compound & method & remark & thermochemical threshold energy at 0 K [eV] \\
\hline
the gas-phase dissociative ionization e⁻ + Si(NH2)(OMe)2 → Si(NH2)(OMe) + OCH3⁺ (rearranged) + 2 e⁻ & B2GP-PLYP-D3(BJ)//ωB97X-D3(BJ) & not checked against measurements & 9.99 \\